Calculated properties

Task: estimate the r2SCAN result for a H dopant on an O site (site 3 of 4) in monoclinic Sr₂SiO₄ (substituted fraction x = 1/16).
Answer: energy of substitution 6.77 eV

Q: What does r2SCAN+rVV10 give for the (101̄0) facet of MnSc₆As₂ (P6̄2m) (6.2-Å-thick slab)?
A: The electronic DOS in a window of about ±0.2 eV centered on the Fermi energy is 1.144 states/eV per atom.

Q: What does BLYP give for an Ag dopant on a W site in D019 Ir₃W (substituted fraction x = 1/6)?
A: The electronic DOS in a window of about ±0.4 eV centered on the Fermi energy is 0.592 states/eV per atom.

Task: estimate the rVV10 result for Se substituting for Br in Tl2O2ClBr (Pmm2) (1 in 4).
Answer: net μ_spin per cell 1 μ_B and max. atomic spin moment ms 0.647 μ_B

Q: What does PBEsol give for the (110) surface of TaW4Mo5 (P4/mmm) (8.9 Å film) (remark: doubtful)?
A: The electronic DOS in a window of about ±0.2 eV centered on the Fermi energy is 0.720 states/eV per atom.

Task: estimate the PBEsol result for the (100) facet of Ga₄InP₂As₃ (I4̄m2) (6.0-Å-thick slab).
Answer: γ_surf 0.77 J/m^2

Task: estimate the HSE12s result for the (001) facet of Sn₆Rh₄Ba (I4̄2m) (14.4-Å-thick slab).
Answer: work function Φ 4.27 eV

Task: estimate the PBEsol result for AgIn4AlTe8 (P-42m).
Answer: VRH shear modulus G 13.94 GPa, isotropic Young's modulus in the Voigt–Reuss–Hill (VRH) scheme 35.72 GPa, elastic modulus C11 40.29 GPa and elastic modulus C12 22.21 GPa